With vdW-DF2, we obtain for Cd15MnAs32 (I222, #23) a calculated E_gap (HOMO-LUMO) of 0.061 eV.
With PBEsol, we obtain for a neutral As vacancy (site 3 of 3) in Al4PAs3 (Pmn21, #31) (cell size N_atoms = 32) (remark: doubtful) a net magnetic moment of the simulation cell (spin only) of 0.162 Bohr magnetons and a largest on-site spin moment of 0.011 Bohr magnetons.